Computed values

Compound & System & Theory & Remark & Result \\
\hline
Mg at the (10-12)[1-210] symmetric tilt grain boundary in hcp Ru & replacing Ru, 1.46 solute atoms per nm² & r2SCAN + Landauer transport & this method missed its lab check on pure metals' clean boundaries; may not be converged & solute contribution to the specific grain boundary resistance 0.046 fΩ m²; resistance-area product 0.590 fΩ m²; R̄ 50.7 %; Landauer conductance per unit area 0.8596 ×10¹⁵ S/m² \\
CH4 adsorbed on Mo(110) & - & detailed balance with unit sticking on optB88-vdW//rev-vdW-DF2 & the same calculation in rev-vdW-DF2 missed its lab check on binding energies & log10 k$_{des}$ (s⁻¹) at 200 °C 10.8; log10 k$_{des}$ (s⁻¹) at 300 °C 10.9; log10 k$_{des}$ (s⁻¹) at 400 °C 11.0 \\